GaAlNP (space group P3m1), (11-20) surface, 10.6 Å film by HSE06 → ionization potential 5.51 eV
CuZrSi₂(100) (space group #129), 5.5 Å film by PBEsol → mean distance to the closest neighbouring atom 2.471 Å, slab thickness between the outermost nuclei 3.729 Å, min. internuclear distance 2.303 Å